Computed values

crystal	symmetry	case	method	remark	result	expt.
Pb$_2$AlNbO$_6$	Pmm2	at the lattice parameters of Pb$_2$ScNbO$_6$	r2SCAN meta-GGA	-	computed smallest direct gap 2.516 eV	-
GeZnO2	P-4m2	-	DFT (PBE)	-	density 4.875 g/cm³; mean distance to the nearest neighbour 2.070 Å; lattice constant a 3.439 Å; lattice constant c 4.897 Å; mean distance from the Ge site to its 4 nearest neighbours 2.203 Å	-
Ti3Mo3Al2C4	P-3m1	-	DFT (PBE)	-	density of states within about 0.4 eV of the Fermi level 0.385 states/eV per atom	-
SnZnO$_2$	P3m1	-	MACE-MPA-0+D3(BJ) (machine-learned potential)	-	formation energy -1.31 eV per atom	-
TaNbC$_2$	Pmma	-	PET-OMat-S (machine-learned potential)	-	lowest optical phonon at the zone centre (negative if imaginary) 26.78 cm⁻¹	-
hcp elemental tantalum	P6$_3$/mmc	-	revPBE	doubtful: it includes the strain energy of another functional's geometry	energy relative to the bcc structure 276.7 meV/atom	-
AlSb (aluminium antimonide)	Pa$\bar{3}$	-	DFT (PBEsol)	-	bulk modulus 54 GPa	AlSb (zincblende, F-43m): bulk modulus 57 GPa (EDXD)
ZrTaMn	Imma	-	SevenNet-0 (machine-learned potential)	doubtful: it relaxed to a cell whose proportions differ from the given one's by over 8%	lowest optical phonon at the zone centre (negative if imaginary) -26.54 cm⁻¹	-
wurtzite SiGe	-	-	DFT (PBE)	-	computed smallest direct gap 0.407 eV	-
CaTiO3	R-3	-	DFT (PBEsol)	-	static dielectric constant 18.9	CaTiO3 (Pnma): static permittivity 160 (ceramic, microwave frequency)
LaMgBiSb	P4/nmm	-	MACE-MPA-0 (machine-learned potential)	-	formation energy -0.72 eV per atom	-
Li$_2$AuP	P6$_3$/mmc	biaxially strained by +2.4% in the (0001) plane	DFT (PBEsol)	-	density of states within about 0.2 eV of the Fermi level 0.073 states/eV per atom; energy relative to the unstrained cell 11.93 meV/atom; mean in-plane stress, positive in tension 5.002 GPa	-
NaMn$_7$O$_7$F	P3m1	-	DFT (PBE)	not the ground state	largest spin moment on one atom 4.007 μB	-
Pb$_4$SSe$_2$Te	P3m1	-	DFT (PBEsol)	-	hole mass (harmonic mean over directions) 0.620 m_e	-
Cs$_3$K$_3$O$_2$Br$_2$	Fmmm	-	SevenNet-0+D3(BJ) (machine-learned potential)	-	volume 33.2 Å³ per atom	-
LaY$_5$O$_9$	Cm	biaxially strained by -0.8% in the (001) plane	DFT (PBE)	-	electron effective mass 1.12 electron masses	-